compound; space group; system; method; remark; result
Al4Pd5Ta; P4/mmm, No. 123; (110) slab, 4.2 Å thin film; HSE06; doubtful; electron work function 4.53 eV
BaPtZn3; Cmc21, No. 36; (010) slab, 18.0 Å thin film; N12; doubtful: it includes the strain energy of another functional's geometry; surface energy 0.53 J/m2